DFT results

TaWN2 [Imm2], (100) slab, film thickness 5.8 Å
functional: DFT-PBE
γ_surf: 2.33 J/m2

EuCd2As2 [P-3m1], (0001) slab, film thickness 21.8 Å
functional: DFT-PBEsol
remark: doubtful: it includes the strain energy of another functional's geometry
γ_surf: 0.52 J/m2

chalcopyrite CuGaS2 [I-42d], (110) surface, 5.6 Å film
functional: PET-OMat-S (machine-learned potential)
γ_surf: 0.41 J/m2

ScInO3 [R3c], (11-20) slab, film thickness 5.4 Å
functional: vdW-DF
remark: doubtful: it includes the strain energy of another functional's geometry
γ_surf: 1.36 J/m2